Calculated properties

2H-SnS2, biaxially strained by +1.6% in the (0001) plane | r²SCAN+D3(BJ) | E_strain: 5.829 meV per atom | half-trace of the in-plane stress tensor (compression negative): 2.414 GPa